DFT results

K2SnS6O21 (space group P-3) / r2SCAN + spin-orbit coupling / bandgap (r2SCAN, SOC included): 4.57 eV
C13H15NO4Zn (space group P-1, no. 2) / r2SCAN+rVV10 / formation energy: -0.35 eV/atom
Al2 O7 Sb2 Tl2 (space group P-3m1, no. 164) / DFT-r2SCAN / r2SCAN band gap before spin-orbit correction: 3.42 eV
Al1 Cr5 Ta6 (space group Immm, no. 71) / DFT-r2SCAN (remark: metallic, and in good metals electrons carry most of the heat) / bulk-to-shear modulus ratio: 2.74 / longitudinal acoustic velocity: 4.93 km s⁻¹ / shear wave velocity: 2.44 km s⁻¹ / Debye sound velocity vD: 2.74 km s⁻¹ / Debye temperature θD: 331 K / κL,min: 0.90 W m⁻¹ K⁻¹
Ge4 La1 Sr1 (space group I-4m2, no. 119) / DFT-r2SCAN / magnitude of the La quadrupole coupling constant: 13.4 MHz / maximum lanthanum nuclear quadrupole resonance (NQR) frequency: 2.86 MHz
Am1 O7 Si2 V1 (space group C2, no. 5) / r2SCAN+U / atomic volume: 12.0 Å3/atom
In2 O16 Rb2 Te6 (space group P-1, no. 2) / DFT-r2SCAN / conduction-band density-of-states effective mass: 4.3 m_e / NC (300 K): 2.2e+20 cm^-3 / energy separation to the next conduction band: 0.32 eV / effective mass of a hole (m*h): 3.6 m_e / density of states effective mass of holes: 5.1 m_e / valence-band effective DOS at room temperature: 2.9e+20 cm^-3
LaRhIn4 (space group Cmcm) / DFT-r2SCAN / Fermi-level DOS projected onto La 5d orbitals (per eV per La atom): 0.44 / Fermi-level DOS projected onto La 4f orbitals (per eV per La atom): 0.099 / Fermi-level DOS projected onto Rh 4d orbitals (per eV per Rh atom): 0.36 / Fermi-level DOS projected onto In 5s orbitals (per eV per In atom): 0.049 / Fermi-level DOS projected onto In 5p orbitals (per eV per In atom): 0.23
Cl6 K4 V1 (space group P4/mnc, no. 128) / r2SCAN+U+rVV10 / ΔE_hull: 26 meV/atom / theoretical density: 2.36 g/cm^3
La1 Ni2 O8 Sr3 (space group Amm2, no. 38) / r2SCAN+U / Fermi-level DOS projected onto Sr 4d orbitals (per eV per Sr atom): 0.005 / Fermi-level DOS projected onto La 5d orbitals (per eV per La atom): 0.006 / Fermi-level DOS projected onto La 4f orbitals (per eV per La atom): 0.002 / Fermi-level DOS projected onto Ni 3d orbitals (per eV per Ni atom): 0.11 / Fermi-level DOS projected onto O 2p orbitals (per eV per O atom): 0.086
ScTiSi2 (space group Amm2) / DFT-r2SCAN / C44: 67.5 GPa / C55: 56.9 GPa / C66: 140 GPa
Ag2 H6 K3 Na1 (space group P-3m1, no. 164) / DFT-HSE06 / calculated min. direct gap: 2.91 eV / calculated Eg^SOC: 2.75 eV
C16H14ClNO3S (space group P1, no. 1) / r2SCAN+rVV10 / C44: 8.2 GPa / C55: 4.2 GPa / C66: 5.0 GPa / C14: -1.2 GPa / C15: 1.6 GPa / C16: 0.0 GPa
C11H11BrS3Si (space group P-1) / r2SCAN+rVV10 / formation energy: 0.00 eV/atom
Mo5 Pd1 Rh4 (space group P4/mmm, no. 123) / DFT-r2SCAN (remark: metallic, and in good metals electrons carry most of the heat) / bulk-to-shear modulus ratio: 1.91 / longitudinal acoustic velocity: 6.46 km s⁻¹ / shear wave velocity: 3.59 km s⁻¹ / Debye sound velocity vD: 3.99 km s⁻¹ / Debye temperature θD: 487 K / κL,min: 1.3 W m⁻¹ K⁻¹
B2 Ni5 Zn2 (space group Cmce, no. 64) / DFT-r2SCAN / formation energy: -0.24 eV/atom